C14 Laves phase ScRe₂ was studied in GGA-PBE, where its formation energy per atom equals -0.34 eV per atom.
Bi(OH)F₂ (P2₁2₁2₁) was studied in r2SCAN+rVV10, where its formation energy per atom equals -1.97 eV per atom.
In the lab, CaCrO4 (I41/amd) shows a formation enthalpy of -1379 kJ/mol (298.15 K). Within r²SCAN, CaCrO4 (I41/a) is found to have a formation energy per atom of -2.50 eV per atom.
AgNiF3 (Pmn21) was studied in r2SCAN+U, where its formation energy per atom equals -1.81 eV per atom.
HfTa2O7 (P21) (no spin) was studied in HSE, where its formation energy per atom equals -3.13 eV per atom.
In the lab, Sr(N3)2 (Fddd) shows a formation enthalpy of 7.2 kJ/mol (298 K). Within r2SCAN+rVV10, strontium azide (Sr(N₃)₂) (Fddd) is found to have a formation energy per atom of -0.29 eV per atom.
Within r2SCAN+D4, Sb₂OCl₈ (C2/m) is found to have a formation energy per atom of -0.93 eV per atom.
In experiments on KBF4 (Pnma), the formation enthalpy is -1887 kJ/mol (single crystal, 298 K, reaction calorimetry). Within GGA-PBE, potassium tetrafluoroborate (KBF₄) (I-4) is found to have a formation energy per atom of -2.99 eV per atom.